{"compound": "monoclinic Hf5SSe8Te", "space_group": "Cm, monoclinic", "system": "sheet, 1 ML", "method": "rVV10", "cleavage energy [J/m2]": 0.37}
{"compound": "monoclinic indium bismuth sulfide (InBiS)", "space_group": "C2/m, monoclinic", "system": "sheet, 2-layer-thick film", "method": "rVV10", "cleavage energy [J/m2]": 0.43}
{"compound": "tetragonal titanium telluride (Ti3Te2)", "space_group": "I4/mmm, tetragonal", "system": "sheet, 3-layer-thick film", "method": "r²SCAN+D3(BJ)", "remark": "doubtful", "cleavage energy [J/m2]": 0.67}
{"compound": "Hf2ZrTiSe8", "space_group": "C2/m", "system": "sheet, 3 layers", "method": "HSE06+D3", "cleavage energy [J/m2]": 0.27}